DFT results

Task: estimate the r²SCAN on r²SCAN+rVV10 geometries result for a dopant–vacancy pair (Fe on Ti, vacancy on O) at the 180° domain wall parallel to (100) in tetragonal BaTiO₃ (biaxially clamped to SrTiO₃ along a and b, one defect of charge +1 per 65 Å² of wall, on sites (0.5, 0.5, 0.5) and (0.5, 0, 0.5) of the nonpolar prototype cell, wall translated as a flat plane) (remark: not checked against measurements; sensitive to the k-mesh).
Answer: pristine-wall migration barrier for the same area of wall 0.312 eV